Calculated properties

WC run on tetragonal Li2Be2PAs (P4mm, no. 99) finished: ΔE_f = -0.55 eV/atom
r2SCAN run on tetragonal ordered Sn0.5Ge0.25Si0.25 (P-4m2, no. 115), (001) biaxial strain, ε = -0.5% finished: strain energy = 0.515 meV per atom, direction-averaged in-plane stress σ_ip (positive for tension) = -0.523 GPa
HISS run on ScOBr (Pmmn) finished: calculated band gap E_g = 5.52 eV
PBEsol run on TaNiSi (C2/m) finished: polycrystalline longitudinal elastic wave velocity v_l = 5.694 km/s, transverse elastic wave velocity in the polycrystal = 2.953 km/s, Debye temperature from elastic constants = 416.4 K
HSE06 run on cubic HfNb3 (Fm-3m, no. 225) finished: calculated band gap E_g = 0.00 eV
PBEsol run on tetragonal ScTi2PtN (I4/mcm, no. 140) (remark: doubtful: the average over energy may be far from the value at the Fermi level itself, and can even change the other way) finished: DOS near E_F (about ±0.2 eV) = 0.453 states/eV per atom
r2SCAN run on In4Ga3AlSb8 (P-4m2) finished: cell parameter a = 4.486 angstrom, cell parameter along the c axis = 25.43 angstrom, mass density = 5.416 g/cm^3, average nearest-neighbor distance = 2.719 angstrom
HSE06 run on rhombohedral MgCu2Te2 (R-3m, no. 166) finished: ΔE_f = -0.52 eV/atom